| compound | case | functional | remark | initial-state O 1s binding-energy shift (relative to its element's mean in the defect-free film) [eV] | initial-state O 1s binding-energy shift (relative to the same atom without the defect) [eV] |
|---|---|---|---|---|---|
| amorphous InGaZnO4 (cooled at 270 K/ps) | O atom (bonded to 1 In and 2 Ga; 2.20 Å from the defect) at an O vacancy (charge 0; the missing O was bonded to 2 In and 1 Ga; nearest metals In at 1.7 Å, In at 1.8 Å, Ga at 2.4 Å, Ga at 3.5 Å and In at 3.7 Å) | r2SCAN meta-GGA | not checked against measurements; a learned potential made the glass; includes a lasting rearrangement of the glass; with the core hole its sign may differ | 0.43 | 0.54 |